Calculated properties

We ran r2SCAN on CsCaBrCl2 in P4/mbm and found that its mean electronic dielectric constant ε_∞ is 2.724, its orientationally averaged refractive index in the long-wavelength limit is 1.651 and its signed birefringence (n_ε − n_ω) is 0.016.

When SrHOBr in P6₃mc is calculated with HLE16, the mean electronic dielectric constant ε_∞ is 2.482, the orientationally averaged refractive index in the long-wavelength limit is 1.575 and the signed birefringence (n_ε − n_ω) is 0.015.